formula  symmetry  case  method  remark  result
one extra water molecule, undissociated or as two hydroxyl groups, in amorphous Ga-Zn oxide with Ga:Zn = 5:1  -  averaged over void-adjacent sites, E$_{F}$ at the CBM, relative to H₂O(g)  r²SCAN  a learned potential made the glass; not checked against measurements, and a related check on crystals missed; without dispersion  E$_{f}$ for the hydroxyl-pair configuration, charge 0 -0.63 eV; E$_{f}$ for the molecularly incorporated configuration, charge 0 -0.59 eV
Ni(PF$_{3}$)$_{4}$(ads) on (Al,Ni)-terminated NiAl(110) with H preadsorbed at 11.0 nm⁻²  -  simulation cell of 1.64 nm² in the surface plane  rev-vdW-DF2  -  total net Bader charge summed over the adsorbate atoms -0.09 e; work function change upon adsorption, ΔΦ -0.02 eV; highest-frequency harmonic mode of the adsorbate 896 1/cm
bare diamond(100), with symmetric dimers (2×1)  -  surface C atom (bonded to 3 C, and to Al of the adsorbate; 0.1 Å above the adsorbate-free surface's top heavy atom) beside reacted AlMe2Cl (split into CH2AlCl (on C), CH3 (on C) and H (on C)), coverage 0.99 per nm²  r2SCAN ΔSCF on r2SCAN+rVV10 geometries  its lab check passed, but had no case like this; other products may be lower  BE(C 1s) relative to E$_{vac}$ of the surface prior to adsorption (single-line experimental calibration) 289.50 eV; E$_{B}$(C 1s) − E$_{B}$(substrate C 1s) -1.45 eV; initial-state component of the C 1s binding energy shift with respect to the substrate line -1.26 eV; final-state contribution to the C 1s core-level shift relative to the substrate peak -0.19 eV
the reaction NiCp2* → Ni(Cp)* + (Cp)* on Ni/Si-terminated NiSi(111) precovered with 2.6 N(CH3)2 per nm²  -  1.54 nm² cell  harmonic transition-state theory on r2SCAN+rVV10//rev-vdW-DF2  the same calculation in rev-vdW-DF2 missed its lab check on clean surfaces' barriers; only an estimate, as no saddle converged; may be too fast, as any rise to the separated fragments isn't counted  log10 of the forward rate constant in s⁻¹ at 200 °C 1.0; log10 of the forward rate constant in s⁻¹ at 300 °C 3.1; log10 of the forward rate constant in s⁻¹ at 400 °C 4.5
clean Pd(111)  -  surface Pd atom (bonded to 9 Pd, and to Hf of the adsorbate; level with the adsorbate-free surface's top heavy atom; one of 3 alike) beside intact adsorbed HfCl4, θ = 0.95 nm⁻²  RPBE ΔSCF on r2SCAN+rVV10 geometries  its lab check passed, but had no case like this  Pd 3d5/2 binding energy (referenced to the Fermi level, calibrated to one measured line) 335.23 eV; E$_{B}$(Pd 3d5/2) − E$_{B}$(substrate Pd 3d5/2) 0.14 eV
alpha-Al2O3  R-3c  Ir on Al's site, charge -3, spin 1/2, about C1 symmetry, nucleus: O with 3 Al at 1.80 to 1.87 Å and 1 Ir at 2.25 Å, 2.25 Å from the atom with the most spin  PBEsol on HSE06 geometries  this charge is never the stable one  isotropic part of the ¹⁷O hyperfine tensor -78.9 MHz; axial component of the ¹⁷O hyperfine tensor, (A∥ − A$_{iso}$)/2 -17.1 MHz; local spin population from Voronoi analysis 0.107 electrons
a free-standing (111) film of 5 cation layers cut from polar orthorhombic (Pca21) HfO2  -  polar axis c, with 4 × (O added as a peroxide) on each face per 45 Å² cell  r2SCAN+rVV10  not checked against measurements; the relaxation didn't fully converge; unsure, as the film's gap is nearly or fully closed in r2SCAN+rVV10; without spin, though a triplet is lower in r2SCAN+rVV10  vacuum level on the side the polarization points toward minus that on the opposite side 0.59 eV
indium(III) phosphide  -  Si$_\text{In}$–V$_\text{In}$, charge -1, spin 1/2, about C1 symmetry, nucleus: P with 3 In at 2.55 to 2.56 Å, with the most spin  HSE06  the isotropic part lacks core polarization  isotropic ³¹P hyperfine coupling constant 322 MHz; ³¹P anisotropic hyperfine coupling constant b (A∥ = a + 2b) 236 MHz